Simulation summary

When YInSe2 (R-3m) is calculated with hybrid DFT (HSE06), the calculated least direct gap is 2.10 eV.

When MoTeO₆ (R3̄) is calculated with r2SCAN+rVV10, the formation energy is -1.50 eV per atom.

When NaYTiO₄ (P4/nmm) is calculated with r2SCAN+rVV10, the density is 4.19 g/cm³, the energy above competing phases is 31 meV/atom and the cohesive energy is 6.41 eV/atom.

We ran DFT (PBEsol) on YRh₂Si₂ (I4/mmm) and found that its volume is 16.0 Å³ per atom.